Simulation summary

At the MACE-MPA-0+D3(BJ) (machine-learned potential) level, AsAl2CNO [R-3m] (remark: without LO-TO splitting) shows an ω_max(Γ) of 733 cm^-1.
At the PET-OMat-S+D3(BJ) (machine-learned potential) level, AgCdAsS4 [I-4] (remark: without LO-TO splitting) shows an ω_max(Γ) of 392 cm^-1.
According to PET-OMat-S (machine-learned potential), CuInSn [R-3m] (remark: without LO-TO splitting) has an ω_max(Γ) of 143 cm^-1.
According to PBEsol, Mg3BN3 [P4/mmm] (remark: without LO-TO splitting) has an ω_max(Γ) of 1740 cm^-1.
According to MEAM (force field), VNi5 [Cmmm] (remark: doubtful: it relaxed to a cell whose proportions differ from the given one's by over 8%; without LO-TO splitting) has an ω_max(Γ) of 470 cm^-1.
At the MACE-MPA-0 (machine-learned potential) level, Ni3AgIn2Bi [Cm] (remark: without LO-TO splitting) shows an ω_max(Γ) of 197 cm^-1.
According to PET-MAD-S 1.6 (machine-learned potential), Sc5Bi4S [Immm] (remark: without LO-TO splitting) has an ω_max(Γ) of 250 cm^-1.
According to PBEsol, Al5Sb3Se3 [Pmm2] (remark: without LO-TO splitting) has an ω_max(Γ) of 403 cm^-1.
At the PET-OMat-S (machine-learned potential) level, Ta4CuAgGa2 [Pm] (remark: without LO-TO splitting) shows an ω_max(Γ) of 197 cm^-1.
According to LDA, Cs2KHfOF5 [I4mm] (remark: without LO-TO splitting) has an ω_max(Γ) of 783 cm^-1.
According to SevenNet-l3i5 (machine-learned potential), TaTiMn [Imma] (remark: without LO-TO splitting) has an ω_max(Γ) of 339 cm^-1.
According to optB86b-vdW, LiTaIrAl [F-43m] (remark: without LO-TO splitting) has an ω_max(Γ) of 455 cm^-1.